Computed values

TiPt$_5$Au$_3$ (space group Imm2, No. 44)
functional: SevenNet-0 (machine-learned potential)
energy of formation: -0.31 eV per atom

Pt$_4$Cu$_2$Al$_9$ (space group P3m1, No. 156), neutral V$_{\mathrm{Pt}}$ center (site 3 of 4), 45 atoms per supercell, pure elements as reference
functional: MACE-MPA-0 (machine-learned potential)
defect formation energy: 2.92 eV

Ca$_2$Cu$_3$Zn (space group Fmmm, No. 69)
functional: r2SCAN meta-GGA
density of states within about 0.4 eV of the Fermi level: 0.433 states/eV per atom

HfGe2 (space group Cmcm), (110) surface, 7.3 Å film
functional: HSE06 hybrid DFT
remark: doubtful: it includes the strain energy of another functional's geometry
surface energy: 1.65 J/m²

SnPbGeBr$_6$ (space group P312, No. 149)
functional: evGW0@r²SCAN
computed band gap: 3.25 eV

Sc$_3$Pd$_{12}$Sn (space group P4/mmm, No. 123), neutral V$_{\mathrm{Pd}}$ center (site 4 of 5), 32 atoms per supercell, pure elements as reference
functional: PET-OMAD-S (machine-learned potential)
defect formation energy: 1.79 eV

TaW$_3$Se$_8$ (space group Imm2, No. 44), neutral Ta$_{\mathrm{W}}$ center (site 2 of 2), 24 atoms per supercell, pure elements as reference
functional: SOGGA
remark: doubtful: it includes the strain energy of another functional's geometry
defect formation energy: -0.71 eV

Ra$_2$YOsO$_6$ (space group Fm$\bar{3}$m, No. 225), Ba$_{\mathrm{Ra}}$ center, 1 in every 8 substituted
functional: r2SCAN meta-GGA
remark: not the ground state
substitution energy: -0.34 eV

RbIn$_5$S$_8$ (space group C2/m, No. 12)
functional: HSE06 hybrid DFT
computed widest gap near the Fermi level: 2.372 eV
computed gap between filled and empty levels: 2.372 eV

Sr$_2$IrNi (space group R3m, No. 160), neutral Sr$_{\mathrm{i}}$ center, cell size N$_{atoms}$ = 28
functional: HSE06 hybrid DFT
density of states within about 0.4 eV of the Fermi level: 0.551 states/eV per atom

CrCoPt2 (space group I4/mmm), (100) surface, 3.7 Å film
functional: PBEsol+SOC
remark: not the ground state
work function: 4.91 eV

BaZn$_2$B$_2$O$_6$ (space group P$\bar{1}$, No. 2), Al$_{\mathrm{Zn}}$ center, 1 in every 6 substituted
functional: DFT (PBEsol)
net spin moment of the cell: 1 μB
largest spin moment on one atom: 0.100 μB

Mg$_3$La$_4$Ag (space group P4/mmm, No. 123), neutral La$_{\mathrm{i}}$ center, 32 atoms per supercell, pure elements as reference
functional: DFT (PBEsol)
defect formation energy: 1.88 eV

Hf2Rh6C (space group Fm-3m), (111) surface, 4.6 Å film
functional: HSE12
work function: 4.87 eV

Mg2Cd8S6Te3Se (space group Pm)
functional: HSE06 hybrid DFT
mean distance from Se to its 4 nearest neighbours: 2.626 Å
mean distance from Te to its 4 nearest neighbours: 2.754 Å

Rb$_2$PdH$_2$(001) slab (space group I4/mmm, No. 139), slab thickness = 6.3 Å
functional: GW (G₀W₀@r²SCAN)
remark: doubtful
computed band gap: 2.14 eV